Computed values

DFT-r2SCAN gives trigonal TaNbW2Co8 (space group P3m1) a lattice constant a of 4.673 Å and a lattice constant c of 7.634 Å.

DFT-PBEsol predicts that a B dopant on a Ge site (B_Ge) (site 2 of 8) in triclinic Ge8S3SeTe4 (space group P1) (1 of 16 replaced) (remark: doubtful: the moment doesn't fit the electron count, so bands are partly filled on this k-mesh) has a net spin moment of the cell of 0.889 μB and a largest spin moment on one atom of 0.288 μB.

HSE03 gives the hexagonal Ca5ZnPb3 (11-20) surface (space group P63/mcm) (film 9.4 angstroms in thickness) a work function of 3.4 eV.

DFT (LDA) gives the orthorhombic YB (100) surface (space group Cmcm) (film 8.8 angstroms in thickness) (remark: doubtful: it includes the strain energy of another functional's geometry) a surface energy of 1.9 J/m2.

DFT-PBEsol predicts that Br substituting for Se in Ag2InGaSe2Te2 (space group C2) (1 in 8) has a calculated gap between filled and empty levels of 0.000 eV.

DFT-PBEsol gives a Ta dopant on a Zr site (Ta_Zr) in tetragonal Sc4ZrRh5 (space group P4/mmm) (1 of 4 replaced) a density of states within about 0.4 eV of the Fermi level of 0.595 states/eV per atom.

r²SCAN+D3(BJ) gives an Al dopant on a Ti site (Al_Ti) in trigonal TiSnS4 (space group P-3m1) (12.5% Al doping) a lattice constant a of 3.553 Å, a lattice constant c of 23.06 Å, a mean distance from the doped site to its 6 nearest neighbours of 2.429 Å and a change in volume per atom of -0.631 %.

HISS+SOC gives a potassium atom occupying a rubidium lattice site in rubidium calcium trifluoride (RbCaF3) (space group P4/mbm, tetragonal) (1/6 substitution) a calculated widest gap near the Fermi level of 9.880 eV and a calculated gap between filled and empty levels of 9.880 eV. When undoped RbCaF3 (perovskite, Pm-3m) is measured, the band gap is 10.8 eV (impurity luminescence excitation spectrum).

DFT-HSE06 predicts that tetragonal Zr4Au3In (space group P4/mmm) has a density of states within about 0.4 eV of the Fermi level of 0.817 states/eV per atom.

DFT-HSE06 predicts that tetragonal VMo8 (space group I4/mmm) has a density of states within about 0.2 eV of the Fermi level of 0.419 states/eV per atom.

DFT-HSE06 predicts that the cubic NaBaHgBi (110) surface (space group F-43m) (film 14.1 angstroms in thickness) has an ionization potential of 3.6 eV.

DFT-HSE06 gives trigonal ZrNi8Zn3 (space group P3m1) a density of states within about 0.4 eV of the Fermi level of 0.550 states/eV per atom.

DFT-PBEsol predicts that the tetragonal Ta2WMo3N4 (110) surface (space group P4mm) (film 4.2 angstroms in thickness) has a density of states within about 0.2 eV of the Fermi level of 0.895 states/eV per atom.

DFT-r2SCAN gives orthorhombic Ru2PtCuAl2 (space group Cmmm) a lattice constant a of 4.187 Å, a lattice constant b of 12.65 Å, a lattice constant c of 3.006 Å, a density of 10.74 g/cm³, a mean distance to the nearest neighbour of 2.570 Å and a shortest distance between two atoms of 2.566 Å.

HSE12s predicts that the tetragonal Ni8P (101) surface (space group I4/mmm) (film 9.4 angstroms in thickness) has a calculated band gap of 0.0 eV.

DFT-r2SCAN gives a neutral H interstitial in KInW2O8 (space group P-3m1) (36-atom cell) (remark: doubtful: the cell isn't fully relaxed) a calculated widest gap near the Fermi level of 3.576 eV and a calculated gap between filled and empty levels of 1.515 eV.

CHGNet 0.3.0 (machine-learned potential) predicts that trigonal Ba3MnSb2O6 (space group P-3m1) has an elastic constant C44 of 8.56 GPa, a Poisson's ratio (Hill average) of 0.420, a longitudinal speed of sound in a polycrystal of 3.019 km/s, a transverse speed of sound in a polycrystal of 1.118 km/s and an elastic Debye temperature of 141.1 K.

DFT-HSE06 predicts that the trigonal CsRbPtC2 (11-20) surface (space group P3m1) (film 11.0 angstroms in thickness) has a mean distance to the nearest neighbour of 2.118 Å, a distance between the film's outermost nuclei of 8.871 Å and a shortest distance between two atoms of 1.259 Å.

HISS gives the tetragonal Cu2PSe4 (101) surface (space group I-42m) (film 14.5 angstroms in thickness) a density of states within about 0.2 eV of the Fermi level of 0.612 states/eV per atom.

DFT-r2SCAN predicts that the rhombohedral Ni2Cu2Al3 (11-20) surface (space group R3m) (film 5.4 angstroms in thickness) has a work function of 4.4 eV.

DFT-PBEsol gives tetragonal HfTiFe2Ir2Ga2 (space group P-4m2) a volume of 14 Å³/atom.

DFT-r2SCAN gives Y4SnTe4 (space group C2/m) a density of states within about 0.4 eV of the Fermi level of 0.102 states/eV per atom.

DFT-PBEsol predicts that cubic perovskite rubidium cadmium trifluoride has a mean electronic relative permittivity of 2.455, a long-wavelength refractive index (mean over directions) of 1.567 and a birefringence (extraordinary less ordinary index) of 0.000.

r²SCAN+rVV10 gives Ni substituting for Si in Fe2Al3Si (space group Fd-3m) (1 in 4) a substitution energy of 1.3 eV.